DFT results

[r2SCAN+rVV10] (1,3-cyclohexadiene)(methylcyclopentadienyl)iridium adsorbed on Ir(111), with a quarter layer of O in fcc hollows (2×2), molecularly adsorbed at 0.98 per nm² (remark: partly dissociated, with a bond stretched by over 18%; a bond of the surface opens): maximum change in C–H bond length upon adsorption = 0.011 Å